Simulation summary

With DFT (PBEsol), we obtain for a single Sb adatom at a close-packed step on the W(110) surface (remark: not checked against measurements) an adsorption energy at the step's foot, from the free atom (negative if bound) of -5.533 eV.